{"compound": "Ag1 Ba1 Gd1 S2 Se1", "space_group": "Cmcm, No. 63", "method": "r2SCAN+rVV10 shifted to the HSE06 gap", "refractive index at 589 nm (along a)": 2.68, "refractive index at 589 nm (along b)": 2.60, "refractive index at 589 nm (along c)": 2.66}
{"compound": "Mn5 O8 Sn1", "space_group": "C2, No. 5", "method": "r2SCAN+U shifted to the HSE06 gap", "refractive index at 589 nm (at 14° from c)": 2.16, "refractive index at 589 nm (along b)": 2.42, "refractive index at 589 nm (at 28° from a)": 2.41}